Simulation summary

r²SCAN gives beta-Bi2O3 a maximum phonon wavenumber of 653 cm^-1, a highest LO phonon frequency at Γ of 646 cm^-1, a phonon band center of 253 cm^-1, a θ_D (from mean phonon frequency) of 486 K, a largest frequency gap in the phonon band structure of 11 cm^-1 and a zero-point vibrational energy of 47.1 meV atom⁻¹. Experiment gives Bi2O3 (α, P21/c) a Debye temperature of 316 K.